DFT results

## monoclinic Al₂Sc₃YN₆ (No. 5), (001) in-plane biaxial strain of +2%, no out-of-plane cell relaxation
PBE results
me*: 0.34 m0

## orthorhombic Ti₂ZrPb₃O₉ (No. 65)
AM05 results
me*: 0.69 m0

## cubic SnSrO₃ (No. 221)
PBEsol results
me*: 0.19 m0

## Ag2InGaO4 (P2/m)
PBEsol results
me*: 0.31 m0

## monoclinic ordered Mg₀.₅Zn₀.₅Cl₂ (No. 12), biaxial ε∥ = -1.6%, (100) plane
r2SCAN+D4 results
remark: doubtful
me*: 0.50 m0

## In5AlAs6 (P-4m2), at 6 GPa
PBEsol results
me*: 0.03 m0

## YTlO3 (R32)
PBEsol results
me*: 0.25 m0

## rhombohedral ordered AlP₀.₄As₀.₄Sb₀.₂ (No. 160)
PBE results
me*: 0.34 m0